Calculated properties

Crystal; Space group; Case; Functional; Remark; Result
Ru6YLaSi4; P6/mmm; -; PET-MAD-S 1.6 (machine-learned potential); -; formation energy -0.68 eV/atom
Ta5Si3; Fmmm; -; GGA-PBEsol; -; D(E) averaged from about 0.4 eV below to about 0.4 eV above EF 0.348 states/eV per atom
zinc-blende BP(110) surface; -; 6.4 Å thick film; HSE; -; electron affinity (EA) 4.87 eV
NbSi3C4; R3m; neutral Si vacancy (site 1 of 3), 32-atom supercell, referenced to the pure elements; r²SCAN; -; E_form 5.83 eV
Al2NP; P3m1; neutral native Al interstitial, supercell of 36 atoms; HSE; -; "calculated largest spacing between adjacent energy levels near the Fermi level 0.951 eV; calculated HOMO-LUMO gap 0.000 eV"
PtSnNbSe2S4; -; nanosheet; GGA-PBEsol; doubtful; WF 4.78 eV
pyrite-type RuS2(001) surface; Pa-3; 11.2 Å thick film; SevenNet-0 (machine-learned potential); -; E_surf 0.47 J/m²
PbFCl(11-20) surface; P63/mmc; 8.5 Å thick film; r²SCAN; -; "mean nearest-neighbor separation 2.500 Å; distance between the top and bottom atomic planes of the slab 6.561 Å; shortest interatomic distance 2.276 Å"
MoSSe; P3m1; nanosheet, number of layers: 1; rVV10; -; cleaving energy 0.46 J/m²
NiPdFeMn; Pmm2; -; DFT-LDA; -; magnetic moment 1.76 μB/atom
TiTaSi4; C2; As substituting for Si (site 1 of 4), 1 in 20; r²SCAN; -; substitution energy 1.05 eV
karrooite (MgTi2O5); Cmcm; (001) surface, 15.2 Å film; RPBE; doubtful: it includes the strain energy of another functional's geometry; E_surf 0.93 J/m²